crystal & case & method & remark & result \\
\hline
hcp elemental ruthenium & $\mathrm{Ti_{Ru}}$ & DFT-PBEsol & this method missed its lab check & change in formation energy at a hydrostatic volume change of -1.5% 51 meV; change in formation energy at a hydrostatic volume change of +1.5% -54 meV; change in formation energy at -2% biaxial strain in the (001) plane 53 meV; change in formation energy at +2% biaxial strain in the (001) plane -75 meV; change in formation energy at -1% strain under uniaxial stress along [100] 9 meV; change in formation energy at +1% strain under uniaxial stress along [100] -13 meV \\
Li-P co-doped wurtzite AlN with 8.33% Li and 8.33% P on the cation sites & zero external stress, random alloy modelled by one Al$_{40}$Li$_{4}$P$_{4}$N$_{48}$ SQS, no domain walls & r2SCAN+rVV10 & not checked against measurements & piezoelectric constant e33 1.28 C/m²; piezoelectric constant e31 -0.55 C/m²; piezoelectric constant e15 -0.27 C/m²; piezoelectric constant e31,f of a clamped film -0.98 C/m² \\
polycrystalline fcc Rh BEOL interconnect line with a 1 nm non-conducting liner & trench twice as deep as wide, 295 K, diffuse walls, grain length a third of the conductor's width & LAK + a Boltzmann-Landauer line model & not checked against measurements; some of the line model's inputs missed their lab checks; the functionals differ widely on the bulk resistivity & resistance per length (12 nm wide trench) 883 Ω/μm \\
the gas-phase reaction GeCl4(CO) → GeCl4 + CO & - & ωB97M-V//PBE0-D3(BJ) & not checked against measurements; a ligand is only loosely held & bond dissociation enthalpy at 298 K 2.4 kJ/mol; Gibbs energy of reaction at 298 K and 1 bar -22 kJ/mol; Gibbs energy of reaction at 500 K and 1 bar -42 kJ/mol; Gibbs energy of reaction at 700 K and 1 bar -63 kJ/mol \\